Calculated properties

At the r²SCAN+rVV10 level, an inhibitor layer of benzoic acid (bound by PhCOOH → C7H5O2* + ½ H2) on bare Mo(110) slab (1.54 nm² cell, 0.7 molecules per nm²) shows a surface coverage θ from the molecules' van der Waals radii of 0.29, a largest pinhole diameter of 7.4 angstrom and a mean thickness of the molecular layer, from the surface to each molecule's top atom of 2.8 angstrom.